- CaSnS2 in P4/mmm, No. 123: r2SCAN+rVV10 density 3.93 g/cm³, energy above competing phases 48 meV/atom, cohesive energy 4.41 eV/atom, states at Fermi level 0.00 per eV per atom
- AlPBr4Cl4 in P-4m2: r2SCAN+D4 volume 30.0 Å³/atom
- stannic selenide in P42/nmc, No. 137, temperature: 300, bands: hse06, carriers: electrons, doping: 19: perturbation theory (r2SCAN) electronic permittivity, as AMSET was given it 7.7
- Cd2(O2)F2 in P21/c, No. 14: r2SCAN computed band gap 1.64 eV
- thorium oxide selenide in P4/nmm, No. 129: r2SCAN+rVV10 static dielectric constant 23.8
- KLaBi2O6 in R3, No. 146: r2SCAN density 7.15 g/cm³, energy above competing phases 63 meV/atom, cohesive energy 4.50 eV/atom
- ThPaTc2 in Fm-3m: r2SCAN volume 21.4 Å³/atom
- LiBe3GaS5 in P1, No. 1: r2SCAN (remark: without LO-TO splitting) highest zone-center phonon frequency 592 cm-1
- Pd3Ga in I4/mmm, No. 139: r2SCAN volume 14.7 Å³/atom
- Mg3Zn2O5 in I4/mmm: r2SCAN density-of-states mass of the electrons 0.30 mₑ, electron mass in the lightest direction 0.30 mₑ, electron mass in the heaviest direction 0.32 mₑ, electrons' distance to the next band at their edge 2.30 eV, density-of-states mass of the holes 4.79 mₑ, hole mass in the lightest direction 0.61 mₑ
- perovskite LaZrO2N: r2SCAN+rVV10 density 6.56 g/cm³, energy above competing phases 15 meV/atom, cohesive energy 7.25 eV/atom
- KLiTe in P4/nmm, No. 129, carriers: electrons: PBEsol, with HSE06's band energies electron mobility from full matrix elements, along the best axis 110 cm²/(V s), electron mobility in the basal plane, where the crystal is tetragonal, trigonal or hexagonal 110 cm²/(V s), electron mobility along c, where the crystal is tetragonal, trigonal or hexagonal 100 cm²/(V s), weighted electron mobility, the mobility times the density-of-states mass to the power 3/2 14 cm²/(V s), momentum relaxation time of electrons 16 fs, acoustic phonons' share of the electrons' resistance, to the nearest 5% 5 %
- PrPdSi3 in I4mm, No. 107: r2SCAN, for the best-conducting or the mean polarisation energy of the lowest plasmon for the best-conducting or the mean polarisation 16.16 eV
- Ti2Si2N5 in P-3m1, No. 164: r2SCAN+rVV10 least plasma energy over polarisations 0.19 eV, share of sunlight that a flat surface absorbs 67 %, plasmonic quality −ε1/ε2 at 633 nm 0.00, reflectance at 633 nm 34 %
- Sr2FeRhO4 in I4/mmm: r2SCAN volume 13.6 Å³/atom
- lanthanum sulphate in C2/c, No. 15: r2SCAN electronic permittivity 2.74, lowest optical vibration at Γ 40 cm⁻¹, highest vibration at Γ, with the longitudinal shift 1310 cm⁻¹
- LiAs3O4Cl2 in P1, No. 1: DD-RSH-CAM with spin-orbit coupling computed excess of the least direct gap over the band gap by DD-RSH-CAM 0.00 eV
- tungstyl chloride in Pmc21, No. 26: r2SCAN+rVV10 net magnetic moment 0.00 μB/atom
- RbNb(PO4)2 in R-3: r2SCAN computed least direct gap 3.54 eV
- metaboric acid in P21, No. 4: r2SCAN net magnetic moment 0.00 μB/atom
- Sr3Au2Te2 in R-3m: PBE, from the Fermi surface mean plasma frequency 1.95 eV
- RhSb in Pnma, No. 62: r2SCAN phonon-limited resistivity at 300 K 31.5 μΩ cm
- uranyl sulphate in P42/m, No. 84: r2SCAN density 4.77 g/cm³, cohesive energy 5.52 eV/atom; vs lab value: UO2(SO4) (phase not stated): density 5.24 g/cm³
- CsScSn2O6 in Immm, No. 71: r2SCAN+rVV10 density 5.17 g/cm³, cohesive energy 5.28 eV/atom
- LiZnAl6 in Fm-3m, No. 225: isotropic Eliashberg theory in PBEsol superconducting temperature by isotropic Eliashberg theory 1.2 K
- LaCoBeSi2 in I4mm, No. 107: r2SCAN net magnetic moment 0.00 μB/atom
- MoO3·H2O in P21, No. 4: r2SCAN+D4 computed least direct gap 2.35 eV
- beta-sodium metagallate: r2SCAN, averaged at 300 K mean hole mass 3.60 mₑ
- Ce2N2Te in P-3m1, No. 164: r2SCAN density 7.10 g/cm³, energy above competing phases 75 meV/atom, cohesive energy 5.68 eV/atom
- orthorhombic caustic soda: HSE06 computed band gap 4.92 eV
- LiAl(TeO3)2 in P3m1: r2SCAN density 4.84 g/cm³, energy above competing phases 22 meV/atom, cohesive energy 4.50 eV/atom
- Sr2RhAu in Fm-3m: r2SCAN volume 25.4 Å³/atom